DFT results

Pd(001) coating on Y2SiO5(−111) | r2SCAN+rVV10 with HSE06 band edges | electron barrier 3.39 eV
cubic VH2(111) on top of B1 MgO(100) | r2SCAN+rVV10 (remark: this method failed a lab check: work of separation) | work of separation 0.474 J/m²
monoclinic Ca3CdZrTi3O12 [P2, monoclinic] | r2SCAN | density 4.70 g/cm³ | energy above competing phases 33 meV/atom | cohesive energy 6.30 eV/atom
Pnma PdSi(111) on Pm-3m KTaO3(110) | r2SCAN+rVV10 (remark: this method failed a lab check: work of separation) | work of separation 1.28 J/m²
tetragonal CuAlS2(110) contacted by tetragonal FePd(100) | r2SCAN+rVV10 with HSE06 band edges (remark: this method failed a lab check: a barrier's change between two metals on one substrate) | electron barrier 1.55 eV | hole barrier 1.58 eV
C2/m CuAl(001) on Fm-3m NdS(100) | r2SCAN+rVV10 | work of separation 1.63 J/m² | shortest distance across 2.38 Å | contact potential 2.00 eV
Ga0.25In0.75As/AlSb0.5As0.5 heterojunction grown on In0.625Al0.375As(001) | HSE06 with spin–orbit coupling | electron barrier from the first layer into the second 1.03 eV | hole barrier from the first layer into the second 0.0836 eV | calculated first layer's gap 0.435 eV | calculated second layer's gap 1.55 eV
orthorhombic PbCl2(001) on top of low-BaSi2O5(100) | r2SCAN+rVV10 | work of separation 0.652 J/m² | shortest distance across 2.47 Å | interface dipole 1.30 eV
Fd-3m PrPt2(100) on F-43m AlSb(100), fit 2 | r2SCAN+rVV10 | shortest distance across 2.34 Å | interface dipole -1.50 eV
cubic K2SiF6(111) on top of 4H SiC(11-20) | r2SCAN+rVV10 | work of separation 0.453 J/m² | shortest distance across 1.67 Å | interface dipole -3.09 eV
ErIr3B2 [P6/mmm], (10-11) surface | r2SCAN | work function 4.32 eV
cubic LaTe(100) on top of body-centered cubic Nb(100) | r2SCAN+rVV10 | work of separation 2.14 J/m² | shortest distance across 3.01 Å | contact potential -0.880 eV
Ta(110) coating on KTaO3(110) | r2SCAN+rVV10 | spacing 1.38 Å
I4/mmm In(001) on F-43m GaN(100), fit 2 | r2SCAN+rVV10 with HSE06 band edges (remark: this method failed a lab check: a barrier's change between two metals on one substrate) | electron barrier 1.42 eV | hole barrier 1.58 eV
In0.625Al0.25Ga0.125As/InP0.9375As0.0625 heterojunction grown on InP(001) | HSE06 with spin–orbit coupling | electron barrier from the first layer into the second 0.0866 eV | hole barrier from the first layer into the second 0.299 eV | calculated first layer's gap 0.924 eV | calculated second layer's gap 1.31 eV
trigonal Ag2F(01-11) on top of tetragonal ZnF2(100) | r2SCAN+rVV10 | shortest distance across 1.98 Å | interface dipole -0.995 eV